Calculated properties

## AgCuCdSiTe₄ in I4̄, Si-site B (B_{Si})
a hydrogen-like model (on r2SCAN+rVV10's band mass) results
remark: a hydrogen-like estimate
deepest defect energy level (above the VBM or below the CBM, whichever is closer): 0.04 eV
dopant acceptor ionization energy E_A − E_V: 0.04 eV

## InMo3Se3 in P63/m
r2SCANh results
formation energy per atom: -0.54 eV atom⁻¹

## Ba3SeO6 in R-3, start: r²SCAN
GW (G0W0@r2SCAN) results
computed bandgap: 5.27 eV

## La₃Pd₂Cu₃ in P6̄2m
r²SCAN results
formation energy per atom: -0.41 eV atom⁻¹

## In₃GaAl₈Sb₁₂ in P1
HSEsol results
computed bandgap: 1.53 eV

## TiVI₆ in P3̄1m
r²SCAN results
crystal density: 4.63 g/cc
ΔE vs. competing phases: 4 meV/atom
cohesive energy of the solid: 2.99 eV atom⁻¹

## (100) Mg₃ZnS₄ surface in Pmn2₁
r2SCAN+rVV10 results
surface energy per unit area: 0.71 J/m^2

## A-site-ordered perovskite YCu3Mn4O12 in Im-3
r²SCAN results
modulus of elasticity in shear: 115 GPa
elastic modulus (E): 295 GPa

## (310) Ti₅Te₄ surface in I4/m
r2SCAN+rVV10 results
surface energy per unit area: 0.62 J/m^2

## Hf₃Ir in I4̄2m, interstitial N atom (Nᵢ)
r²SCAN results
binding energy of a single interstitial N atom: 3.07 eV
excess volume of the cell with one added N atom over the pristine cell: 10.5 Å^3
change in total cell magnetisation on addition of one nitrogen atom: -1.08 Bohr magnetons

## GaAl₄Sb₅ in Imm2
G0W0@r2SCAN results
computed G0W0 band gap: 1.78 eV
measured: Al0.8Ga0.2Sb (alloy, F-43m): band gap 1.49 eV (300 K, cast ingot, p-type 8.6e17 to 2.8e18 cm-3, optical)

## (110) Ru₂AlGe surface in Fm3̄m, sites: 1
RPA, on RPBE's structures results
ΔE_H* (RPA): -0.53 eV

## CaLa₂TiO₆ in P2₁/c, ion: Cu, by: interstitial, directions: 1
HSE06 (on a learned potential's structures, which DFT didn't relax again where its forces were small, with any size correction from that potential's own relaxations, and in HSE06's lattice) results
E_m (Cu_i, lowest-barrier path, HSE06): 0.641 eV

## Sr₄Mo₃O₁₀ in I4/mmm, neutral O-site vacancy (V_{O})
r²SCAN results
net moment change per monovacancy (ΔM_vac): 0.87 Bohr magnetons

## (210) inverse trirutile Mn₂TeO₆ surface in P4₂/mnm
r2SCAN+rVV10 results
surface energy per unit area: 1.05 J/m^2

## ScAl₃N₄ in Cm
G0W0@r2SCAN results
computed min. direct gap (G0W0, incl. SOC): 5.57 eV
computed difference between the direct and fundamental band gaps (G0W0+SOC): 0.14 eV